Computed values

| compound | symmetry | case | theory | remark | result | experiment |
|---|---|---|---|---|---|---|
| rock-salt GaN co-doped with 8.33 at.% Zn and 8.33 at.% Ge (cation basis) | - | fully relaxed Ga₄₀Zn₄Ge₄N₄₈ supercell, one special quasi-random structure | r2SCAN+rVV10 | not checked against measurements | unit-cell parameter a 4.215 Å | - |
| BAs | F4̄3m, cubic | at a constant hydrostatic pressure of 4 GPa | PBEsol | - | a-axis lattice constant 4.724 Å | BAs (zincblende, F-43m) at ambient pressure: a = 4.78 Å (298 K) |
| zinc blende Al0.67Sc0.33N with Zn on 2.08% of the cation sites and Si on 2.08% of the cation sites | - | stress-free, one quasi-random Al30Sc16SiZnN48 cell | PBEsol | not checked against measurements | unit-cell parameter a 4.532 Å | - |
| Ca-Ti co-doped h-BN-like AlN (16.7% Ca, 16.7% Ti of cation sites), constrained to be planar | - | film constrained in plane to the (0001) net of the wurtzite phase, equibiaxial strain +3%, alloy modeled by one Al₃₂Ca₈Ti₈N₄₈ SQS | r2SCAN | not checked against measurements | unit-cell parameter a 3.352 Å; lattice parameter c 4.424 Å | - |
| polar Pca2₁ phase of Hf₀.₅Zr₀.₅O₂ doped with N on 3.12% of anion sites and compensated by vacancies on 1.56% of O sites | - | (001) film, 0% biaxial strain, one Hf₁₆Zr₁₆O₆₁N₂ SQS | PBEsol | not checked against measurements | unit-cell parameter a 5.239 Å | - |
| Ruddlesden-Popper Ba4Ti3O10 | - | (001) film at -2% biaxial strain, space group I4/mmm, the ideal Ruddlesden-Popper cell's axes a ≤ b | LDA | not checked against measurements | cell parameter a 3.871 Å; unit-cell dimension b 3.871 Å; c 29.234 Å; V per formula unit 219.06 Å3; average bond angle at anions shared by neighboring octahedra 179.6 degrees | - |
| Fe-substituted wurtzite GaN (4.17% cation-site substitution) | - | fully relaxed Ga₄₆Fe₂N₄₈ supercell, one special quasi-random structure | r2SCAN+rVV10 | not checked against measurements | unit-cell parameter a 3.179 Å; lattice parameter c 5.176 Å | - |
| WC | P6̄m2, hexagonal | WC prototype, hydrostatic pressure fixed at 8 GPa | r2SCAN | - | a-axis lattice constant 2.892 Å; c 2.821 Å | WC (hexagonal, P-6m2) at ambient pressure: a = 2.91, c = 2.84 Å |
| rock salt GaN with Li on 2.08% of the cation sites and Si on 4.17% of the cation sites | - | stress-free, one quasi-random Ga45Si2LiN48 cell | r2SCAN+rVV10 | not checked against measurements | unit-cell parameter a 4.199 Å | - |
| rock-salt Al₀.₇₅Sc₀.₂₅N co-doped with 8.33 at.% Mg and 8.33 at.% Zr (cation basis) | - | fully relaxed Al₂₈Sc₁₂Zr₄Mg₄N₄₈ supercell, one special quasi-random structure | LDA | not checked against measurements | unit-cell parameter a 4.214 Å | - |
| zinc blende AlN co-doped with 8.33% Li and 16.7% Ti on the cation sites | - | fully relaxed Al₃₆Ti₈Li₄N₄₈ supercell, one special quasi-random structure | r2SCAN+rVV10 | not checked against measurements | unit-cell parameter a 4.418 Å | - |
| Mg-Sn co-doped h-BN-like GaN (25% Mg, 25% Sn of cation sites), constrained to be planar | - | fully relaxed Ga₂₄Mg₁₂Sn₁₂N₄₈ supercell, one special quasi-random structure | PBEsol | not checked against measurements | unit-cell parameter a 3.484 Å; lattice parameter c 4.628 Å | - |